DFT results

According to r2SCAN+rVV10, I-42d CuAlS2(101)/P-3m1 HfS2(0001) has an ideal work of separation (W_sep) of 0.233 J/m2, a shortest interatomic distance across the interface of 2.28 angstrom and a dipole-induced potential shift at the interface of 0.197 eV.
According to r2SCAN+rVV10, Cmcm TaB(010) on R-3m NaTlO2(10-11) (remark: this method failed a lab check: work of separation) has an ideal work of separation (W_sep) of 4.46 J/m2.
According to r2SCAN+rVV10, Fm-3m Pt(111)/Cmc21 MoP2(111) has an ideal work of separation (W_sep) of 3.76 J/m2, a shortest interatomic distance across the interface of 2.24 angstrom and a contact potential of 0.970 eV.
At the r2SCAN+rVV10 level, P-3c1 Mg4Ta2O9(0001) on Pnma GeSe(100) shows an ideal work of separation (W_sep) of 0.564 J/m2, a shortest interatomic distance across the interface of 2.74 angstrom and a dipole-induced potential shift at the interface of -0.201 eV.
According to r2SCAN+rVV10, I41/amd SrCu2O2(100)/Cmcm Ta3N5(110) has an ideal work of separation (W_sep) of 1.66 J/m2, a shortest interatomic distance across the interface of 1.84 angstrom and a dipole-induced potential shift at the interface of -1.52 eV.
According to r2SCAN+rVV10, F-43m YNiBi(110) on F-43m CdTe(110) has an ideal work of separation (W_sep) of 1.42 J/m2, a shortest interatomic distance across the interface of 2.64 angstrom and a dipole-induced potential shift at the interface of -0.332 eV.
At the r2SCAN+rVV10 level, P63/mmc BN(0001)/P63/mmc WSe2(0001), coincidence cell 2 shows an ideal work of separation (W_sep) of 0.355 J/m2, a shortest interatomic distance across the interface of 3.49 angstrom and a dipole-induced potential shift at the interface of -0.176 eV.
According to r2SCAN+rVV10, W(110) on X1 oxyorthosilicate-type La2SiO5(−101) (remark: this method failed a lab check: a work of adhesion's change between two substrates) has a separation work of 1.31 J/m2, an adhesion work (no more than twice the surface energy of the metal) of 1.31 J/m2 and a Young's contact angle of 132 °.
At the r2SCAN+rVV10 level, I-4 Zr3Te(110)/Im-3m W(110) shows an ideal work of separation (W_sep) of 4.34 J/m2, a shortest interatomic distance across the interface of 2.34 angstrom and a contact potential of -1.40 eV.
According to r2SCAN+rVV10, Ccce AuSn4(001)/Fm-3m Cu(111) has an ideal work of separation (W_sep) of 2.01 J/m2, a shortest interatomic distance across the interface of 2.58 angstrom and a contact potential of -0.597 eV.
At the r2SCAN+rVV10 level, I4/mmm In(101)/I4/mcm W2B(001) shows an ideal work of separation (W_sep) of 2.80 J/m2, a shortest interatomic distance across the interface of 2.82 angstrom and a contact potential of -1.16 eV.
At the r2SCAN+rVV10 level, Fm-3m Ca(100)/P4/mmm CoPt(001) shows an ideal work of separation (W_sep) of 3.29 J/m2, a shortest interatomic distance across the interface of 2.92 angstrom and a contact potential of -2.43 eV.
According to r2SCAN+rVV10, Fm-3m Ag(100) on Pm-3m KZnF3(100) (remark: this method failed a lab check: work of separation) has an ideal work of separation (W_sep) of 0.787 J/m2.
At the r2SCAN+rVV10 level, R-3m SmSI(0001) on Fd-3m Ge(111) shows an ideal work of separation (W_sep) of 0.236 J/m2, a shortest interatomic distance across the interface of 3.56 angstrom and a dipole-induced potential shift at the interface of -0.438 eV.
According to r2SCAN+rVV10, P63/mmc Tb(0001)/Fm-3m ZrN(100) has an ideal work of separation (W_sep) of 2.28 J/m2, a shortest interatomic distance across the interface of 2.46 angstrom and a contact potential of 1.10 eV.
According to r2SCAN+rVV10, F-43m ZnSe(110)/F-43m GaN(110) has an ideal work of separation (W_sep) of 0.762 J/m2, a shortest interatomic distance across the interface of 1.98 angstrom and a dipole-induced potential shift at the interface of 0.775 eV.
At the r2SCAN+rVV10 level, P63/mmc Li3P(0001)/F-43m InP(111)B shows an ideal work of separation (W_sep) of 1.40 J/m2, a shortest interatomic distance across the interface of 2.58 angstrom and a dipole-induced potential shift at the interface of -1.74 eV.
According to r2SCAN+rVV10, Pm-3m Ca3SnO(100)/Fm-3m LaP(100) has an ideal work of separation (W_sep) of 0.952 J/m2, a shortest interatomic distance across the interface of 2.42 angstrom and a dipole-induced potential shift at the interface of -1.29 eV.
According to r2SCAN+rVV10, Pmn21 WTe2(001)/F-43m BeSe(111)B, coincidence cell 4 (remark: this method failed a lab check: work of separation) has an ideal work of separation (W_sep) of 0.463 J/m2.
At the r2SCAN+rVV10 level, P2/c ZnWO4(110)/Cmc21 BaMgF4(010) shows an ideal work of separation (W_sep) of 0.598 J/m2, a shortest interatomic distance across the interface of 2.01 angstrom and a dipole-induced potential shift at the interface of 0.545 eV.
According to r2SCAN+rVV10, Fm-3m PbSe(100) on F-43m GaAs(110) has an ideal work of separation (W_sep) of 0.375 J/m2, a shortest interatomic distance across the interface of 2.52 angstrom and a dipole-induced potential shift at the interface of -0.371 eV.
According to r2SCAN+rVV10, I-42d MgGeAs2(110)/Pnma GeS(100) has an ideal work of separation (W_sep) of 0.343 J/m2, a shortest interatomic distance across the interface of 2.76 angstrom and a dipole-induced potential shift at the interface of 0.0856 eV.
According to r2SCAN+rVV10, P-6m2 WN(0001)/C2/m NbAs2(10-1) has an ideal work of separation (W_sep) of 3.30 J/m2, a shortest interatomic distance across the interface of 2.40 angstrom and a contact potential of 0.179 eV.
According to r2SCAN+rVV10, double-layer Hf3Te2 (remark: this method failed a lab check: work of separation) has a work of adhesion (Wad) of 0.451 J/m2.